antipolar orthorhombic (Pbca) HfO2 with Sr on 3.12% of the cation sites and compensating vacancies on 1.56% of the O sites, clamped to the polar phase's (001) plane at +2% biaxial strain, in its own lowest orientation, one quasi-random Hf31SrO63 cell; r2SCAN+rVV10; effective coordination number of Sr: 6.3; mean bond length of Sr: 2.480 Å; effective coordination number of Hf: 6.7; mean bond length of Hf: 2.140 Å; effective coordination number of O: 3.4; mean bond length of O: 2.140 Å
monoclinic (P21/c) HfO2 with Sr on 3.12% of the cation sites and W on 3.12% of the cation sites, stress-free, one quasi-random Hf30SrWO64 cell; r2SCAN+rVV10; effective coordination number of Sr: 6.8; mean bond length of Sr: 2.363 Å; effective coordination number of Hf: 6.7; mean bond length of Hf: 2.126 Å; effective coordination number of W: 6.3; mean bond length of W: 1.974 Å